| Formula | Case | Method | Remark | Result |
|---|---|---|---|---|
| gas-phase dissociative ionization e⁻ + MoCp(CO)2(NO) → Mo(CO)2(NO)⁺ + Cp + 2 e⁻ | - | ωB97M-V//ωB97X-D3(BJ) | not checked against measurements | reaction threshold energy from thermochemistry at 0 K 11.67 eV |
| pristine Mo(110) | surface Mo atom (bonded to 10 Mo, and to Cl and Mo of the adsorbate; 0.1 Å above the adsorbate-free surface's top heavy atom; one of 2 alike) beside the adsorbed product of the step MoCl3* → MoCl2* + Cl* (earlier: MoCl5 dissociates at its bond to Cl, then the fragment gives Cl to the face), coverage = 0.89/nm2 | r2SCAN+rVV10 | the product may have lower forms | minimum Mo–Mo bond length 2.62 Å; longest Mo-Mo bond distance 3.25 Å; Mo–Cl bond length to the adsorbate 2.57 Å; length of the Mo–Mo bond to the adsorbate 3.07 Å |